DFT results

| Compound | Space group | Theory | Result |
|---|---|---|---|
| La₅Rh₂Ag | I4/mcm | DFT-r2SCAN | silver 4d occupation number per atom 9.7; centroid of the occupied Ag 4d PDOS (EF = 0) -4.99 eV |
| BaAlH₄I | C2/m | DFT-r2SCAN | iodine 5p occupation number per atom 5.7; occupied I 5p band center relative to the valence band maximum -0.85 eV |
| LaHfPt | P4/nmm | DFT-r2SCAN | lanthanum 5d occupation number per atom 2.3; centroid of the occupied La 5d PDOS (EF = 0) -1.54 eV; lanthanum 4f occupation number per atom 0.1; centroid of the occupied La 4f PDOS (EF = 0) -1.67 eV; hafnium 5d occupation number per atom 2.9; centroid of the occupied Hf 5d PDOS (EF = 0) -2.48 eV |
| Pt₂MnAl | P4/mmm | DFT-r2SCAN | platinum 5d occupation number per atom 9.0; centroid of the occupied Pt 5d PDOS (EF = 0) -4.25 eV; manganese 3d occupation number per atom 5.5; centroid of the occupied Mn 3d PDOS (EF = 0) -3.32 eV; aluminum 3p occupation number per atom 2.3; centroid of the occupied Al 3p PDOS (EF = 0) -4.92 eV |
| Ba₂AuAl | R3m | r2SCAN+rVV10 | barium 5p occupation number per atom 6.0; centroid of the occupied Ba 5p PDOS (EF = 0) -14.30 eV; gold 5d occupation number per atom 9.7; centroid of the occupied Au 5d PDOS (EF = 0) -4.96 eV; aluminum 3p occupation number per atom 2.9; centroid of the occupied Al 3p PDOS (EF = 0) -1.94 eV |
| Pd8Sb2Te | C2/m | DFT-r2SCAN | palladium 4d occupation number per atom 9.4; centroid of the occupied Pd 4d PDOS (EF = 0) -3.02 eV; antimony 5s occupation number per atom 1.5; centroid of the occupied Sb 5s PDOS (EF = 0) -10.55 eV; antimony 5p occupation number per atom 3.2; centroid of the occupied Sb 5p PDOS (EF = 0) -4.62 eV |
| Y₅Cu₂Te₂ | Cmce | r2SCAN+rVV10 | yttrium 4d occupation number per atom 2.2; centroid of the occupied Y 4d PDOS (EF = 0) -1.94 eV; copper 3d occupation number per atom 9.6; centroid of the occupied Cu 3d PDOS (EF = 0) -3.21 eV; tellurium 5s occupation number per atom 1.6; centroid of the occupied Te 5s PDOS (EF = 0) -12.41 eV |
| MnSnVF6 | P-31c | r2SCAN+U | vanadium 3d occupation number per atom 3.4; occupied V 3d band center relative to the valence band maximum -0.76 eV; fluorine 2p occupation number per atom 5.7; occupied F 2p band center relative to the valence band maximum -6.37 eV |
| Ca₂YBiO₆ | R3 | DFT-r2SCAN | yttrium 4d occupation number per atom 1.2; occupied Y 4d band center relative to the valence band maximum -1.84 eV; bismuth 6s occupation number per atom 1.0; occupied Bi 6s band center relative to the valence band maximum -7.96 eV; bismuth 6p occupation number per atom 1.1; occupied Bi 6p band center relative to the valence band maximum -3.33 eV |
| Hf₃Mn₈Ga | P3m1 | DFT-r2SCAN | hafnium 5d occupation number per atom 3.2; centroid of the occupied Hf 5d PDOS (EF = 0) -2.04 eV; manganese 3d occupation number per atom 5.7; centroid of the occupied Mn 3d PDOS (EF = 0) -2.72 eV; gallium 4s occupation number per atom 1.3; centroid of the occupied Ga 4s PDOS (EF = 0) -6.88 eV |
| La₆Ag₅Ga | Immm | DFT-r2SCAN | lanthanum 5d occupation number per atom 2.2; centroid of the occupied La 5d PDOS (EF = 0) -1.79 eV; lanthanum 4f occupation number per atom 0.1; centroid of the occupied La 4f PDOS (EF = 0) -1.40 eV; silver 4d occupation number per atom 9.7; centroid of the occupied Ag 4d PDOS (EF = 0) -5.08 eV |
| ScTi₃Pd₁₂ | P4/mmm | DFT-r2SCAN | scandium 3d occupation number per atom 1.7; centroid of the occupied Sc 3d PDOS (EF = 0) -2.79 eV; titanium 3d occupation number per atom 2.6; centroid of the occupied Ti 3d PDOS (EF = 0) -2.69 eV; palladium 4d occupation number per atom 9.3; centroid of the occupied Pd 4d PDOS (EF = 0) -3.26 eV |